Computed values

zinc thallium gallium oxide (ZnTlGaO<sub>4</sub>) (R3m), (11-20) surface, 6.8 Å slab by PBE+D3(BJ) → ionization energy 6.05 eV
In<sub>4</sub>Ga<sub>2</sub>P<sub>3</sub>As<sub>3</sub> (Cm) by HSE → calculated band gap 1.18 eV